Simulation summary

compound; symmetry; case; method; surface formation energy [J m-2]
Si3CGe2; P3m1, no. 156; (11-20) slab, 5.5 Å thick; DFT-PBEsol; 0.8
rock-salt ZrN; -; (001) slab, 11.4 Å thick; DFT-PBEsol; 1.6